Cs2PbCu2Cl6 (#12) by HSE06 → calculated direct band gap 3.46 eV, calculated fundamental gap including spin–orbit effects 2.92 eV, calculated SOC-corrected minimum direct gap 3.11 eV
Cs2Pb2O3 (#199) by HSE06 → calculated direct band gap 2.46 eV, calculated fundamental gap including spin–orbit effects 1.83 eV, calculated SOC-corrected minimum direct gap 1.83 eV
C9H6Cl4N4O2 (#2) by HSE06 → calculated direct band gap 1.90 eV, calculated fundamental gap including spin–orbit effects 1.82 eV
K3Ag2PdF9 (P-3m1) by HSE06 → calculated direct band gap 0.50 eV, calculated fundamental gap including spin–orbit effects 0.49 eV, calculated SOC-corrected minimum direct gap 0.49 eV
SrEuTiO4 (I4mm) by HSE06 → calculated direct band gap 0.78 eV
Ba(N3)2 (#11) by HSE06 → calculated direct band gap 5.09 eV, calculated fundamental gap including spin–orbit effects 5.09 eV
Li4Sn3Se8 (R-3m) by HSE06 → calculated direct band gap 1.20 eV, calculated fundamental gap including spin–orbit effects 1.07 eV, calculated SOC-corrected minimum direct gap 1.11 eV
Rb2PdBr3Cl (#38) by HSE06 → calculated direct band gap 2.70 eV, calculated fundamental gap including spin–orbit effects 2.62 eV
K2PdTeSe (Imm2) by HSE06 → calculated direct band gap 2.12 eV, calculated fundamental gap including spin–orbit effects 1.12 eV, calculated SOC-corrected minimum direct gap 2.02 eV
Li2PbMg3O6 (C2/m) by HSE06 → calculated direct band gap 3.76 eV, calculated fundamental gap including spin–orbit effects 3.56 eV, calculated SOC-corrected minimum direct gap 3.76 eV
Cs2CrTiS4 (#70) by HSE06 → calculated direct band gap 1.73 eV
KLiRu2O8 (#12) by HSE06 → calculated direct band gap 1.19 eV
PbGaPuO5 (#15) by HSE06 → calculated direct band gap 2.28 eV
FeMo2S4 (C2/c) by HSE06 → calculated direct band gap 1.17 eV
Sc2(CN2)3 (#167) by HSE06 → calculated direct band gap 4.71 eV, calculated fundamental gap including spin–orbit effects 4.67 eV
Na3SbSe3 (#198) by HSE06 → calculated direct band gap 2.79 eV, calculated fundamental gap including spin–orbit effects 2.61 eV, calculated SOC-corrected minimum direct gap 2.67 eV
Rb2NpCl6 (#225) by HSE06 → calculated direct band gap 3.59 eV
Sr2ScPaO6 (#14) by HSE06 → calculated direct band gap 5.51 eV, calculated fundamental gap including spin–orbit effects 5.17 eV, calculated SOC-corrected minimum direct gap 5.28 eV
NaU3O8 (#189) by HSE06 → calculated direct band gap 3.24 eV
BaSeO3 (#161) by r2SCAN → calculated direct band gap 4.02 eV
VF3 (I41/a) by r2SCAN+U → calculated direct band gap 1.20 eV
CaFe4(PO4)4 (#2) by HSE06 → calculated direct band gap 1.70 eV
BiZrNbO6 (P-31c) by HSE06 → calculated direct band gap 3.50 eV, calculated fundamental gap including spin–orbit effects 2.65 eV, calculated SOC-corrected minimum direct gap 2.87 eV
RbV2SbO8 (#62) by HSE06 → calculated direct band gap 4.66 eV, calculated fundamental gap including spin–orbit effects 4.57 eV, calculated SOC-corrected minimum direct gap 4.66 eV
KAc2TaO6 (#12) by HSE06 → calculated direct band gap 5.25 eV, calculated fundamental gap including spin–orbit effects 5.21 eV, calculated SOC-corrected minimum direct gap 5.22 eV
Mo(PO4)F (#12) by HSE06 → calculated direct band gap 2.16 eV
Ba3Ti4Ta4O21 (C2/c) by HSE06 → calculated direct band gap 3.80 eV, calculated fundamental gap including spin–orbit effects 3.80 eV, calculated SOC-corrected minimum direct gap 3.80 eV
Fr2BiInI6 (#225) by HSE06 → calculated direct band gap 0.44 eV, calculated fundamental gap including spin–orbit effects 0.32 eV, calculated SOC-corrected minimum direct gap 0.32 eV
Na2TeBr6 (#148) by HSE06 → calculated direct band gap 3.37 eV, calculated fundamental gap including spin–orbit effects 2.92 eV, calculated SOC-corrected minimum direct gap 3.09 eV
C7H12AgBrN2O7S (#2) by HSE06 → calculated direct band gap 3.64 eV, calculated fundamental gap including spin–orbit effects 3.61 eV
Li2Te2O5 (P21/c) by HSE06 → calculated direct band gap 4.45 eV, calculated fundamental gap including spin–orbit effects 4.42 eV, calculated SOC-corrected minimum direct gap 4.42 eV
PtScTaO6 (#102) by r2SCAN → calculated direct band gap 1.84 eV, calculated fundamental gap including spin–orbit effects 1.48 eV